Computed values

crystal, symmetry, case, method, remark, result
bare Mo(110) surface, -, "Cl atom (bonded to 3 Mo of the surface; one of 2 alike) of reacted SiCl2 (split into Si (on Mo) and 2 × Cl (on Mo)), areal coverage of 0.89 per square nanometer", RPBE ΔSCF on r2SCAN+rVV10 geometries, "its lab check passed, but had no case like this; other products may be lower", "E_B(Cl 2p3/2) (E_F = 0, calibrated to one experimental line) 199.35 eV"
monoclinic HfO2, P21/c, "Sr on Hf's site, net spin 2 μB at charge +2 and 1 μB at charge +1, in a metastable form at charge +2", r2SCAN + one-dimensional multiphonon theory with HSE06 coupling, "one charge would lose its carrier to a band; depends on the cell's size; the host also self-traps holes; such values missed their lab check badly, and real capture can be far faster", "σ_p (direct multiphonon, 300 K, q = +1) 2.8e-21 cm²"
"hydroxylated α-cristobalite SiO2(101) (single silanols, 4.9 OH/nm²)", -, "N atom (in C7H12HfN; bonded to 2 C and Hf; accepting an H bond from O) of the adsorbed product of the step O-Hf(C5H5)(NMe2)2* + H2 → O-HfH(C5H5)(NMe2)* + HNMe2 (earlier: HfCp(NMe2)3 binds at O-H and loses NMe2 as HNMe2), areal coverage of 0.61 per square nanometer", r2SCAN ΔSCF on r2SCAN+rVV10 geometries, not checked against measurements; the product may have lower forms, "nitrogen 1s binding energy relative to that of N bonded to 2 C and one Hf in cyclopentadienyl tris(dimethylamino)hafnium vapour 0.75 eV; initial-state term of the nitrogen 1s core-level shift (CLS), taking nitrogen bonded to 2 C and Hf in an isolated (C₅H₅)Hf[N(CH₃)₂]₃ molecule as zero 1.24 eV; screening part of the nitrogen 1s core-level shift measured from N with 2 C and one Hf as bonded neighbours in CpHf(NMe2)3 vapour -0.49 eV"
InGaZnO4, P2/m, "V_Zn-V_Zn associate, ordered cations, ground-state configuration in each charge state", HSE06, the pair may not be bound; the supercell may bias an open shell's anisotropy; not checked against measurements, "ΔE_form at ε_vol = -1.5% (hydrostatic), q = -3, E_F at VBM -46 meV; ΔE_form at ε_vol = +1.5% (hydrostatic), q = -3, E_F at VBM -4 meV; change in defect formation energy at -2% biaxial strain in the (001) plane for charge state -3, with the Fermi level at the VBM 348 meV; change in defect formation energy at +2% biaxial strain in the (001) plane for charge state -3, with the Fermi level at the VBM -485 meV; change in defect formation energy at -1% strain under uniaxial stress along [100], charge state -3, Fermi level at the VBM 50 meV; change in defect formation energy at +1% strain under uniaxial stress along [100], charge state -3, Fermi level at the VBM -58 meV"
"gas-phase electron–CBr2I2 collision process yielding the CBr2I⁺ fragment ion, a neutral I atom and 2 free electrons", -, -, PBE0-D3(BJ)//ωB97X-D3(BJ), -, thermodynamic threshold energy at 0 K 9.24 eV
amorphous In-Ga-Zn-O (In:Ga:Zn = 2:1:1), -, "O atom (bonded to 2 In and 1 Ga; 3.50 Å from the defect) at an O vacancy (charge +2; the missing O was bonded to 2 In and 1 Zn; nearest metals In at 2.2 Å, Zn at 2.4 Å, In at 2.4 Å, In at 3.1 Å and Zn at 3.2 Å)", r2SCAN, "not checked against measurements; a learned potential made the glass; without the cell's charged background, about 0.2 eV higher per unit of positive charge; with the core hole its sign may differ", "O 1s binding energy shift without final-state effects, relative to the O average in the defect-free film 0.15 eV; initial-state chemical shift of the O 1s XPS binding energy from the same atom's defect-free value -0.08 eV"
a single Al adatom on two layers of pseudomorphic Al on Ru(0001), -, -, PBEsol, "the same calculation in r2SCAN+rVV10 missed its lab check on metal adatoms; the adatom is metastable, as it's lower once it enters or rearranges the surface; the added element's arrangement is assumed", "adatom adsorption energy E_ads (gas-phase atom as zero, negative if bound) -2.799 eV"
5-layer stack of MoS2 in AbA CaC AbA BcB CbC stacking, -, "stacking notation starts at the bottom, capitals mark anions", r2SCAN+rVV10, not checked against measurements, E_CBM(K) − E_vac (top side) -4.500 eV; layer-projected weight of the conduction band minimum (CBM) on layer 1 from the bottom 0.00 %; layer-projected weight of the conduction band minimum (CBM) on layer 2 from the bottom 100 %; layer-projected weight of the conduction band minimum (CBM) on layer 3 from the bottom 0.00 %; layer-projected weight of the conduction band minimum (CBM) on layer 4 from the bottom 0.00 %; layer-projected weight of the conduction band minimum (CBM) on layer 5 from the bottom 0.00 %
wurtzite-phase AlN(0001) capacitor with VO2-terminated SrVO3(001) top and bottom electrodes shorted together, -, "8 cation planes thick, cubic perovskite SrVO3 strained to fit the film, abrupt single-domain model, planes counted from the interface that the polarization points away from", r2SCAN+rVV10, not checked against measurements; an electrode reconstructed, layer-resolved density of states at E_F for cation layer 1 0.0033 per eV per cation; layer-resolved density of states at E_F for cation layer 2 0.00011 per eV per cation; layer-resolved density of states at E_F for cation layer 3 1.1e-05 per eV per cation; layer-resolved density of states at E_F for cation layer 4 2.1e-06 per eV per cation; layer-resolved density of states at E_F for cation layer 5 5.7e-06 per eV per cation; layer-resolved density of states at E_F for cation layer 6 9e-05 per eV per cation
bare α-Al2O3(0001), -, "reaction Al(CH3COO)3* + 3 H* (on O) → Al vacancy holding 3 H + Al(CH3COO)3(g) at a top Al atom (originally bonded to 3 O), 1.37 nm² cell", r2SCAN+rVV10, not checked against measurements; a state may be metastable, energy cost of releasing the etch product from the surface into the gas phase 6.13 eV
HfZrO4, Pc, "Pt on Hf's site, an ordered alloy, in its lowest form at each charge", DD-r2SCAN, the supercell may bias an open shell's anisotropy; not checked against measurements, "slope of defect formation energy vs. (001) biaxial tensile strain, charge state +1, Fermi level at VBM -41 meV/%; rate of change of formation energy with axial tensile strain, stress applied along [100] only, charge +1, electron chemical potential at the valence band maximum -84 meV/%"
w-ZnO:Ca with Ca at 8.33% of cation sites, -, "(0001) thin film under -3% biaxial strain, one quasirandom Zn44Ca4O48 supercell, monodomain state", LDA, not checked against measurements, piezoelectric modulus e33 1.00 C m⁻²; piezoelectric modulus e31 -0.82 C m⁻²; piezoelectric modulus e15 -0.65 C m⁻²; effective e31 of a clamped film -1.31 C m⁻²